Compound; Space group; Method; Resistivity times mean free path along worst axis [×10⁻¹⁶ Ω m²]
SrMgPtAg; R3m; r2SCAN meta-GGA; 24.9